Computed values

PBEsol+SOC run on TbB12 (001) [Fm-3m], 7.4-Å-thick slab finished: work function = 5.16 eV [lab value: TbB12 (phase not stated): work function = 4.5 eV (compact sample, effective value at 1900 K, thermionic emission)]
WC run on Y6GeTe3Se2 [C2/m], (010) surface, 12.4 Å film finished: work function = 2.61 eV
vdW-DF run on SrCa2Ga2 (100) [I4/mmm], 9.7-Å-thick slab finished: work function = 1.63 eV
MS0 run on PtCu6 (10-11) [R-3], 12.9-Å-thick slab finished: work function = 4.40 eV
r²SCAN run on TaMn2S6 [C2/m], sheet, 1 layer finished: work function = 5.31 eV
LDA run on 2H-NbTe2, freestanding sheet, 1L nanosheet finished: work function = 5.26 eV
GGA-PBEsol run on AuInSb (110) [F-43m], 11.8-Å-thick slab finished: work function = 4.39 eV
GGA-PBEsol run on Zr2AuAg (100) [I4/mmm], 4.2-Å-thick slab finished: work function = 3.76 eV
r2SCAN+D3(BJ) run on MoReS2Se2 [Pm], freestanding sheet, 2-layer finished: work function = 4.38 eV
HSE06 run on LaZn2In, (001) surface slab, approximately 8 Å thick, indexed in the ordered unit cell, with Sn on the outermost In sites finished: work function = 3.31 eV
GGA-PBEsol run on Sr2Mg6Sn3 (10-10) [P-62m], 7.5-Å-thick slab finished: work function = 3.53 eV
r²SCAN run on Ca2AgIn (001) [Pmma], 10.5-Å-thick slab finished: work function = 3.40 eV